Calculated properties

| Compound | Space group | Theory | Electronic density of states near the Fermi level (within about 0.4 eV) [states/eV per atom] |
|---|---|---|---|
| Ti₆Cu₅Al | #99 | LDA | 0.600 |
| Ta₄SnC₂As | #187 | r2SCAN+SOC | 0.371 |